Computed values

When a neutral Ru vacancy (site 3 of 3) in Ru3IrCu2Al6 [P4mm] (48-atom cell, from the pure elements) is calculated with DFT-PBEsol, the ΔEf is 1.55 eV.
We ran HSE12s on a (010) slab of Au-Zn compound AuZn5 [P21/m] (12.0 Å slab) (remark: doubtful) and found that its N(E) within ~0.2 eV of EF is 0.232 states/eV per atom.
When a V_Sr^{0} center in Sr-Ti-Pd compound SrTiPd6 [P4/mmm] (calculated in a cell of 32 atoms) is calculated with r²SCAN+SOC, the N(E) within ~0.4 eV of EF is 0.668 states/eV per atom.
When an O_i^{0} center in Mg-Nb-Ga compound Mg14NbGa [P-6m2] (relative to the pure elements, supercell of 32 atoms) is calculated with DFT-HSE06 (remark: doubtful: it includes the strain energy of another functional's geometry), the ΔEf is -4.30 eV.